Pd on SiGe(110) | r2SCAN | interface energy -3.29 J/m²